DFT results

When SiH3SiH2 adsorbed on Si-terminated CoSi2(111) precovered with 5.4 Co per nm² (1.12 nm² cell) is calculated with rev-vdW-DF2 (remark: this method missed its lab check on clean surfaces; a bond is so stretched that an adsorbate may be little more than its pieces), the change in adsorption energy relative to the clean surface (positive = weaker binding) is -1.66 eV. We ran HSE06 on La incorporated on the Hf sublattice (La_Hf) in hafnon (HfSiO4) (charge +1, spin 1, about C1 symmetry, nucleus: Hf with 8 O at 2.04 to 2.29 Å, 2.08 Å from the atom with the most spin, mean of 2 alike) (remark: the defect's images may have set the spin's place; the isotropic part lacks core polarization) and found that its isotropic component of the ¹⁷⁷Hf hyperfine tensor is -8.93 MHz and its ¹⁷⁷Hf dipolar HFC A_dip (A∥ = A_iso + 2A_dip) is -0.30 MHz. We ran DD-PBE0 on the N_O defect in amorphous InGaZnO4 with a low mass density of 4.75 g cm⁻³ (threefold O site in the pristine host, with Ga at 1.84 Å and In at 2.04 and 2.11 Å) (remark: a learned potential made the glass; not checked against measurements, and a related check on crystals missed; one site in one model) and found that its E_CBM - E(+/−) is 1.16 eV and its E(+/−) - E_VBM is 2.92 eV. When polar o-Hf0.5Zr0.5O2 co-doped with cation-site Ta (12.5%) and anion-site N (6.25%) (0 GPa, Hf14Zr14Ta4O60N4 quasirandom supercell, single configuration) is calculated with HSE06 (remark: not checked against measurements), the cell length a is 5.243 Å, the unit-cell edge b is 5.024 Å and the unit-cell parameter c is 5.062 Å. When non-polar orthorhombic (Pbcn) Hf0.5Zr0.5O2 with La on 3.12% of the cation sites and F on 1.56% of the anion sites (stress-free, one quasi-random Zr16Hf15LaO63F cell) is calculated with r²SCAN+rVV10 (remark: not checked against measurements), the shortest pseudocubic lattice parameter is 4.986 Å, the bpc (apc ≤ bpc ≤ cpc) is 5.213 Å and the longest pseudocubic lattice parameter is 5.688 Å. When monoclinic P21/c Hf0.75Zr0.25O2 doped with 3.12% Ge on the cation sites (0 GPa, Hf23Zr8GeO64 quasirandom supercell, single configuration) is calculated with PBEsol (remark: not checked against measurements), the average high-frequency dielectric constant ε∞ is 5.04. When the aqueous-phase substitution reaction [Au(C3H4N2)(H2O)]⁺ + C3H4N2 → [Au(C3H4N2)2]⁺ + H2O (ligand, in any protonation state: pyrazole) is calculated with PBE0-D3(BJ)/SMD//B3LYP-D4 with no outer waters (remark: the same calculation in ωB97M-V/SMD missed its lab check; the method's mean absolute error on like measurements is 10.0 log units), the log K for binding at 25 °C is 10.0. We ran ωB97X-D3(BJ) on the gas-phase protolysis Cu(hfac)(cod) + HCl → Cu(cod)Cl + Hhfac (Hhfac: hexafluoroacetylacetone (enol), cod: 1,5-cyclooctadiene, hfac: hexafluoroacetylacetonate) and found that its S(products) − S(reactants) at 298 K and 1 bar is 52.3 J/(mol K) and its ΔZPE of reaction is 12.5 kJ mol⁻¹. We ran r2SCAN on In incorporated on the Mg sublattice (In_Mg) in ordered Mg0.25Zn0.75Se [P-43m, #215] (atomically ordered alloy) (remark: this charge state isn't settled) and found that its nearest-neighbor In-Se distance (charge state 0) is 2.73 Å and its magnitude of the In displacement from its lattice site for defect charge 0 is 0.03 Å. We ran r²SCAN ΔSCF on r²SCAN+rVV10 geometries on a C atom (in a molecule with no bond to the surface; bonded to 3 C and Ir) of intact adsorbed (1,5-cyclooctadiene)(ethylcyclopentadienyl)iridium on α-cristobalite SiO2(101) with 4.9 single silanols per nm² (coverage 0.61 per nm²) (remark: its lab check passed, but had no case like this) and found that its C 1s BE (vs. E_vac of the adsorbate-free surface, one-point calibration to experiment) is 290.39 eV. When CH2C(O)CHCHCHCH adsorbed on Pt(111) is calculated with RPBE//rev-vdW-DF2 (remark: the same calculation in rev-vdW-DF2 missed its lab check), the formation energy relative to CH4(g), H2O(g) and H2(g) is 8.24 eV. We ran r²SCAN ΔSCF on r²SCAN+rVV10 geometries on a Si atom (in SiH3; bonded to 3 H, and to O of the surface) of the adsorbed product of the step O-H* + SiH3(NiPr2) → O-SiH3* + HNiPr2 on hydroxylated monoclinic HfO2(-111), with 2.3 terminal OH, 2.3 bridging OH and 2.3 H2O per nm² (coverage 0.76 per nm²) (remark: not checked against measurements; the product may have lower forms) and found that its Si 2p3/2 binding energy shift relative to Si bonded to 3 H and N in gas-phase SiH3(NiPr2) is -0.30 eV, its initial-state part of the Si 2p3/2 binding-energy shift relative to Si bonded to 3 H and N in gas-phase SiH3(NiPr2) is 0.75 eV and its relaxation part of the Si 2p3/2 core-level binding-energy shift relative to Si with 3 H and N neighbors in isolated gas-phase SiH3(NiPr2) is -1.05 eV. We ran HSE06 ΔSCF on r²SCAN geometries on a tellurium divacancy (V_Te–V_Te) in zinc blende CdTe (charge +2, atom: Cd with 3 Te at 2.74 to 2.78 Å, 3.6 Å from the defect) (remark: such values missed their lab check, which had only other elements) and found that its Cd 3d XPS chemical shift relative to the defect-free host is 1.02 eV. When a pair made of Sc incorporated on the Mg sublattice and Ga incorporated on the Mg sublattice (Sc_Mg–Ga_Mg) in MgO [Fm-3m, #225] (charge -1, spin 1/2, about C2v symmetry, nucleus: Mg with 6 O at 2.09 to 2.16 Å, 2.88 Å from the atom with the most spin, mean of 4 alike) is calculated with DD-PBE0 on HSE06 geometries (remark: the isotropic part lacks core polarization), the ²⁵Mg isotropic hyperfine coupling constant is -0.96 MHz and the axial component b of the ²⁵Mg hyperfine tensor (A∥ = A_iso + 2b) is -0.42 MHz. When a Ga atom (bonded to 4 O; 3.95 Å from the defect) at an O vacancy with two H 3.6 and 3.9 Å away (charge +2; as one H on metal and a hydroxyl; the missing O was bonded to 1 In and 3 Zn; the metals nearest to the vacant site are Zn at 1.7 Å, Zn at 2.2 Å, Zn at 2.2 Å, In at 2.5 Å and Zn at 3.0 Å) in non-crystalline In–Ga–Zn oxide with [In]:[Ga]:[Zn] = 2:1:3 is calculated with r2SCAN (remark: such values missed their lab check; a learned potential made the glass), the C_Q (e²qQ/h) of ⁷¹Ga is 20.0 MHz and the asymmetry parameter η of the electric field gradient tensor is 0.47. When a pair made of Si incorporated on the Al sublattice and N incorporated on the O sublattice (Si_Al–N_O) in sapphire (Al2O3) (C1 geometry, q = +1) is calculated with RPBE at r²SCAN's lattice, the ⟨d(Si–O)⟩ over 3 O neighbors of the defect Si is 1.801 Å and the N–Si bond length at the defect is 1.790 Å. When the Be–vacancy pair (V_C–Be_C) in diamond (C) (charge -2, spin 1, about C3v symmetry, nucleus: C with 3 C at 1.51 to 1.53 Å and 1 Be at 1.73 Å, 2.96 Å from the atom with the most spin, mean of 3 alike) is calculated with HSE06, the smallest-magnitude principal value of the ¹³C hyperfine tensor is 13.0 MHz, the ¹³C hyperfine tensor eigenvalue with the second-largest absolute value is 13.5 MHz, the largest-magnitude principal component of the carbon-13 HFC tensor is 22.9 MHz and the core contribution to A_iso(¹³C) is -3.43 MHz. We ran r2SCAN on rock salt Al0.67Sc0.33N with Ca on 2.08% of the cation sites and Ti on 2.08% of the cation sites (stress-free, one quasi-random Al30Sc16TiCaN48 cell) (remark: not checked against measurements) and found that its cell length a is 4.242 Å. When an O atom (neighbours Ga at 1.82 Å (which has 4 O), Ga at 1.85 Å (4 O), Ga at 1.91 Å (4 O); 2.44 Å from the defect) at an O vacancy (charge +2; the missing O was bonded to 3 Ga; nearest metals Ga at 2.1 Å, Ga at 2.4 Å, Ga at 3.0 Å, Ga at 3.1 Å and Ga at 3.6 Å) in amorphous oxide of In and Ga in the atomic ratio 1:5 (broadening width 1 eV, energies corrected to reproduce the experimental peak in ZnO) is calculated with LAK with a full core hole on r²SCAN geometries (remark: such values missed their lab check; a learned potential made the glass; includes a lasting rearrangement of the glass), the O K-edge onset energy (σ = 0.25 Mb) is 532.89 eV, the O K-edge XAS centroid (528–548 eV) is 538.75 eV, the oxygen K-edge absorption peak energy (1st of 2 peaks) is 535.3 eV and the O K-edge NEXAFS peak energy (2nd peak out of 2) is 537.4 eV. When the band of the symmetric Ru-Al stretch of Al bonded to two C and three Ru (mixed with the motion of the slab's own bonds; one mode per cell) at the reacting site after the step AlMe3 → AlMe2* + Me* on bare Ru(0001) (1.0 nm² cell) is calculated with rev-vdW-DF2 (remark: not checked against measurements; the product may have lower forms), the surface-normal component of the infrared intensity per cell is 3.2 km/mol. We ran HSE06 ΔSCF on r²SCAN geometries on an O atom (neighbours Ga at 1.92 Å (which has 6 O), Ga at 1.97 Å (5 O), In at 2.06 Å (5 O); 2.52 Å from the defect) at an O vacancy (charge 0; the missing O was bonded to 2 In and 1 Ga; nearest metals Ga at 1.5 Å, In at 1.9 Å, In at 2.4 Å, In at 3.2 Å and Ga at 3.3 Å) in amorphous oxide of In and Ga in the atomic ratio 2:1 (remark: not checked against measurements; a learned potential made the glass) and found that its EB(O 1s) − ⟨EB(O 1s, defect-free film)⟩ is -0.38 eV. When the H interstitial near the interface between HfO2/SiO2 and Si0.75Ge0.25(001) strained to Si (3.7 Å into the Si0.75Ge0.25 from interface 1, the upper (001) face of Si0.75Ge0.25 against SiO2, bonded to 2 Si at charge +1, bonded to 1 Si at charge -1) is calculated with HSE06 (remark: one site in one model; this method missed its lab check; includes rebonding), the ΔQ (0/-1) is 5.7 amu^½ Å. We ran r²SCAN+rVV10 on the band of the Sn-O stretch of O bonded to Mo and two Sn (3 modes per cell) at the reacting site after the step MoO2Cl2 → MoO2Cl* + Cl* on clean SnO2(110) (rutile) (1.3 nm² per periodic cell) (remark: not checked against measurements; the product may have lower forms; less sure, as it couples to atoms that were held) and found that its surface-normal component of the infrared intensity per cell is 27 km/mol. We ran RPBE + harmonic transition-state theory on rescaled r²SCAN geometries and vibrations on interstitial P (P_i) diffusion in Ni2Si [Pnma, #62] (parallel to [010], the direction of highest diffusivity, at equilibrium P replaces one Si and pushes it off its site) (remark: not checked against measurements; the lowest interstitial has a host atom off its site, which may take a high barrier to reach; in the undisturbed crystal it would dissolve less, bind to vacancies more strongly and perhaps move faster; the small cell strains the saddle, raising its energy; most of the impurity would be trapped at vacancies, so a measured diffusivity would be lower; reaching this path from the most stable site may cost more) and found that its log₁₀ D (D in m²/s) at 100 °C is -14.4, its log₁₀ D (D in m²/s) at 400 °C is -10.6, its log₁₀ D (D in m²/s) at 800 °C is -8.9, its Arrhenius activation energy Ea of diffusion at 400 °C is 0.63 eV and its base-10 logarithm of the Arrhenius prefactor for diffusion in m²/s at 400 °C is -5.9.